Calculated properties

| formula | system | theory | remark | result |
|---|---|---|---|---|
| gaseous TaCl4(OAc) | name: (acetato)tetrachlorotantalum | G0W0@ωB97X-D3(BJ)//ωB97X-D3(BJ) | not checked against measurements | binding energy of occupied level 1 (counted from the highest, with levels of like energy grouped) 11.2 eV; binding energy of occupied level 2 (counted from the highest, with levels of like energy grouped) 11.3 eV; binding energy of occupied level 3 (counted from the highest, with levels of like energy grouped) 11.6 eV; binding energy of occupied level 4 (counted from the highest, with levels of like energy grouped) 12.1 eV; binding energy of occupied level 5 (counted from the highest, with levels of like energy grouped) 12.2 eV; binding energy of occupied level 6 (counted from the highest, with levels of like energy grouped) 12.4 eV |
| gaseous VPhCl3 | name: trichloro(phenyl)vanadium | G0W0@ωB97X-D3(BJ)//ωB97X-D3(BJ) | not checked against measurements | binding energy of occupied level 1 (counted from the highest, with levels of like energy grouped) 9.3 eV; binding energy of occupied level 2 (counted from the highest, with levels of like energy grouped) 9.7 eV; binding energy of occupied level 3 (counted from the highest, with levels of like energy grouped) 10.8 eV; binding energy of occupied level 4 (counted from the highest, with levels of like energy grouped) 11.4 eV; binding energy of occupied level 5 (counted from the highest, with levels of like energy grouped) 11.9 eV; binding energy of occupied level 6 (counted from the highest, with levels of like energy grouped) 12.0 eV |
| gaseous AgO | name: silver monoxide | G0W0@ωB97X-D3(BJ)//ωB97X-D3(BJ) | not checked against measurements | binding energy of occupied level 1 (counted from the highest, with levels of like energy grouped) 9.1 eV; binding energy of occupied level 2 (counted from the highest, with levels of like energy grouped) 9.3 eV; binding energy of occupied level 3 (counted from the highest, with levels of like energy grouped) 10.0 eV; binding energy of occupied level 4 (counted from the highest, with levels of like energy grouped) 11.5 eV; binding energy of occupied level 5 (counted from the highest, with levels of like energy grouped) 13.2 eV; binding energy of occupied level 6 (counted from the highest, with levels of like energy grouped) 13.7 eV |
| gaseous AlH2(OiPr) | name: dihydrido(isopropoxo)aluminium | G0W0@ωB97X-D3(BJ)//ωB97X-D3(BJ) | - | binding energy of occupied level 1 (counted from the highest, with levels of like energy grouped) 10.7 eV |
| gaseous SnMe3(NC4H8) | name: trimethyl(pyrrolidino)tin | G0W0@ωB97X-D3(BJ)//ωB97X-D3(BJ) | - | binding energy of occupied level 1 (counted from the highest, with levels of like energy grouped) 7.9 eV |
| gaseous LaH(tBu)2 | name: bis(tert-butyl)hydridolanthanum | G0W0@ωB97X-D3(BJ)//ωB97X-D3(BJ) | not checked against measurements | binding energy of occupied level 1 (counted from the highest, with levels of like energy grouped) 7.1 eV; binding energy of occupied level 2 (counted from the highest, with levels of like energy grouped) 7.3 eV; binding energy of occupied level 3 (counted from the highest, with levels of like energy grouped) 8.1 eV; binding energy of occupied level 4 (counted from the highest, with levels of like energy grouped) 11.7 eV; binding energy of occupied level 5 (counted from the highest, with levels of like energy grouped) 13.1 eV; binding energy of occupied level 6 (counted from the highest, with levels of like energy grouped) 13.5 eV |
| gaseous ZrCl3(Me-amd) | name: trichloro(N,N'-dimethylacetamidinato)zirconium | G0W0@ωB97X-D3(BJ)//ωB97X-D3(BJ) | not checked against measurements | binding energy of occupied level 1 (counted from the highest, with levels of like energy grouped) 9.0 eV; binding energy of occupied level 2 (counted from the highest, with levels of like energy grouped) 10.9 eV; binding energy of occupied level 3 (counted from the highest, with levels of like energy grouped) 11.0 eV; binding energy of occupied level 4 (counted from the highest, with levels of like energy grouped) 11.3 eV; binding energy of occupied level 5 (counted from the highest, with levels of like energy grouped) 11.7 eV; binding energy of occupied level 6 (counted from the highest, with levels of like energy grouped) 11.9 eV |
| gaseous TiCl3(hmds) | name: (bis(trimethylsilyl)amido)trichlorotitanium | G0W0@ωB97X-D3(BJ)//ωB97X-D3(BJ) | not checked against measurements | binding energy of occupied level 1 (counted from the highest, with levels of like energy grouped) 9.9 eV; binding energy of occupied level 2 (counted from the highest, with levels of like energy grouped) 11.0 eV; binding energy of occupied level 3 (counted from the highest, with levels of like energy grouped) 11.1 eV; binding energy of occupied level 4 (counted from the highest, with levels of like energy grouped) 11.3 eV; binding energy of occupied level 5 (counted from the highest, with levels of like energy grouped) 11.4 eV; binding energy of occupied level 6 (counted from the highest, with levels of like energy grouped) 12.0 eV |
| gaseous Rh(PH3) | name: (phosphine)rhodium | G0W0@ωB97X-D3(BJ)//ωB97X-D3(BJ) | not checked against measurements | binding energy of occupied level 1 (counted from the highest, with levels of like energy grouped) 6.6 eV; binding energy of occupied level 2 (counted from the highest, with levels of like energy grouped) 7.3 eV; binding energy of occupied level 3 (counted from the highest, with levels of like energy grouped) 7.8 eV; binding energy of occupied level 4 (counted from the highest, with levels of like energy grouped) 8.3 eV; binding energy of occupied level 5 (counted from the highest, with levels of like energy grouped) 8.9 eV; binding energy of occupied level 6 (counted from the highest, with levels of like energy grouped) 11.8 eV |
| gaseous Mg(NEt2)(OH) | name: (diethylamido)(hydroxo)magnesium | G0W0@ωB97X-D3(BJ)//ωB97X-D3(BJ) | - | binding energy of occupied level 1 (counted from the highest, with levels of like energy grouped) 7.7 eV |
| gaseous POCl | name: chlorooxophosphorus | G0W0@ωB97X-D3(BJ)//ωB97X-D3(BJ) | - | binding energy of occupied level 1 (counted from the highest, with levels of like energy grouped) 11.3 eV; binding energy of occupied level 2 (counted from the highest, with levels of like energy grouped) 12.5 eV; binding energy of occupied level 3 (counted from the highest, with levels of like energy grouped) 14.4 eV; binding energy of occupied level 4 (counted from the highest, with levels of like energy grouped) 15.4 eV; binding energy of occupied level 5 (counted from the highest, with levels of like energy grouped) 18.9 eV |
| gaseous ZrCl3(NH2) | name: amidotrichlorozirconium | G0W0@ωB97X-D3(BJ)//ωB97X-D3(BJ) | not checked against measurements | binding energy of occupied level 1 (counted from the highest, with levels of like energy grouped) 10.7 eV; binding energy of occupied level 2 (counted from the highest, with levels of like energy grouped) 11.7 eV; binding energy of occupied level 3 (counted from the highest, with levels of like energy grouped) 12.1 eV; binding energy of occupied level 4 (counted from the highest, with levels of like energy grouped) 12.3 eV; binding energy of occupied level 5 (counted from the highest, with levels of like energy grouped) 12.6 eV; binding energy of occupied level 6 (counted from the highest, with levels of like energy grouped) 13.1 eV |
| gaseous ZnCl(OMe) | name: chloro(methoxo)zinc | G0W0@ωB97X-D3(BJ)//ωB97X-D3(BJ) | - | binding energy of occupied level 1 (counted from the highest, with levels of like energy grouped) 10.4 eV |
| gaseous IrOBr4 | name: tetrabromooxoiridium | G0W0@ωB97X-D3(BJ)//ωB97X-D3(BJ) | not checked against measurements | binding energy of occupied level 1 (counted from the highest, with levels of like energy grouped) 9.8 eV; binding energy of occupied level 2 (counted from the highest, with levels of like energy grouped) 9.9 eV; binding energy of occupied level 3 (counted from the highest, with levels of like energy grouped) 10.1 eV; binding energy of occupied level 4 (counted from the highest, with levels of like energy grouped) 10.5 eV; binding energy of occupied level 5 (counted from the highest, with levels of like energy grouped) 10.6 eV; binding energy of occupied level 6 (counted from the highest, with levels of like energy grouped) 10.7 eV |
| gaseous ZnMe(GeH3) | name: (germyl)(methyl)zinc | G0W0@ωB97X-D3(BJ)//ωB97X-D3(BJ) | - | binding energy of occupied level 1 (counted from the highest, with levels of like energy grouped) 9.2 eV |
| gaseous AlH(OtBu) | name: (tert-butoxo)hydridoaluminium | G0W0@ωB97X-D3(BJ)//ωB97X-D3(BJ) | not checked against measurements | binding energy of occupied level 1 (counted from the highest, with levels of like energy grouped) 7.8 eV; binding energy of occupied level 2 (counted from the highest, with levels of like energy grouped) 10.5 eV; binding energy of occupied level 3 (counted from the highest, with levels of like energy grouped) 11.0 eV; binding energy of occupied level 4 (counted from the highest, with levels of like energy grouped) 11.8 eV; binding energy of occupied level 5 (counted from the highest, with levels of like energy grouped) 12.5 eV; binding energy of occupied level 6 (counted from the highest, with levels of like energy grouped) 12.7 eV |
| gaseous GaMe2(NEtMe) | name: (ethylmethylamido)dimethylgallium | G0W0@ωB97X-D3(BJ)//ωB97X-D3(BJ) | - | binding energy of occupied level 1 (counted from the highest, with levels of like energy grouped) 8.1 eV |
| gaseous AgI | name: silver monoiodide | G0W0@ωB97X-D3(BJ)//ωB97X-D3(BJ) | not checked against measurements | binding energy of occupied level 1 (counted from the highest, with levels of like energy grouped) 8.8 eV; binding energy of occupied level 2 (counted from the highest, with levels of like energy grouped) 9.7 eV; binding energy of occupied level 3 (counted from the highest, with levels of like energy grouped) 13.4 eV; binding energy of occupied level 4 (counted from the highest, with levels of like energy grouped) 13.6 eV; binding energy of occupied level 5 (counted from the highest, with levels of like energy grouped) 19.8 eV |
| gaseous Zr(NEtMe) | name: (ethylmethylamido)zirconium | G0W0@ωB97X-D3(BJ)//ωB97X-D3(BJ) | not checked against measurements; a ground state's spin is unsure | binding energy of occupied level 1 (counted from the highest, with levels of like energy grouped) 5.7 eV; binding energy of occupied level 2 (counted from the highest, with levels of like energy grouped) 6.2 eV; binding energy of occupied level 3 (counted from the highest, with levels of like energy grouped) 6.6 eV; binding energy of occupied level 4 (counted from the highest, with levels of like energy grouped) 9.0 eV; binding energy of occupied level 5 (counted from the highest, with levels of like energy grouped) 11.4 eV; binding energy of occupied level 6 (counted from the highest, with levels of like energy grouped) 12.8 eV |
| gaseous BO(OH) | name: hydroxooxoboron | G0W0@ωB97X-D3(BJ)//ωB97X-D3(BJ) | - | binding energy of occupied level 1 (counted from the highest, with levels of like energy grouped) 12.5 eV; binding energy of occupied level 2 (counted from the highest, with levels of like energy grouped) 12.8 eV; binding energy of occupied level 3 (counted from the highest, with levels of like energy grouped) 14.9 eV; binding energy of occupied level 4 (counted from the highest, with levels of like energy grouped) 15.6 eV; binding energy of occupied level 5 (counted from the highest, with levels of like energy grouped) 16.5 eV |
| gaseous SnCl2Br | name: bromodichlorotin | G0W0@ωB97X-D3(BJ)//ωB97X-D3(BJ) | not checked against measurements | binding energy of occupied level 1 (counted from the highest, with levels of like energy grouped) 9.6 eV; binding energy of occupied level 2 (counted from the highest, with levels of like energy grouped) 11.3 eV; binding energy of occupied level 3 (counted from the highest, with levels of like energy grouped) 12.0 eV; binding energy of occupied level 4 (counted from the highest, with levels of like energy grouped) 12.2 eV; binding energy of occupied level 5 (counted from the highest, with levels of like energy grouped) 12.5 eV; binding energy of occupied level 6 (counted from the highest, with levels of like energy grouped) 12.9 eV |
| gaseous SeCl(NHMe) | name: chloro(methylamido)selenium | G0W0@ωB97X-D3(BJ)//ωB97X-D3(BJ) | - | binding energy of occupied level 1 (counted from the highest, with levels of like energy grouped) 9.0 eV; binding energy of occupied level 2 (counted from the highest, with levels of like energy grouped) 10.2 eV; binding energy of occupied level 3 (counted from the highest, with levels of like energy grouped) 11.4 eV; binding energy of occupied level 4 (counted from the highest, with levels of like energy grouped) 12.1 eV; binding energy of occupied level 5 (counted from the highest, with levels of like energy grouped) 12.9 eV; binding energy of occupied level 6 (counted from the highest, with levels of like energy grouped) 14.1 eV |
| gaseous SbCl5 | name: antimony pentachloride | G0W0@ωB97X-D3(BJ)//ωB97X-D3(BJ) | - | binding energy of occupied level 1 (counted from the highest, with levels of like energy grouped) 11.7 eV |
| gaseous NiCl2(NMe3) | name: dichloro(trimethylamine)nickel | G0W0@ωB97X-D3(BJ)//ωB97X-D3(BJ) | not checked against measurements | binding energy of occupied level 1 (counted from the highest, with levels of like energy grouped) 10.0 eV; binding energy of occupied level 2 (counted from the highest, with levels of like energy grouped) 10.0 eV; binding energy of occupied level 3 (counted from the highest, with levels of like energy grouped) 10.4 eV; binding energy of occupied level 4 (counted from the highest, with levels of like energy grouped) 10.6 eV; binding energy of occupied level 5 (counted from the highest, with levels of like energy grouped) 11.0 eV; binding energy of occupied level 6 (counted from the highest, with levels of like energy grouped) 11.0 eV |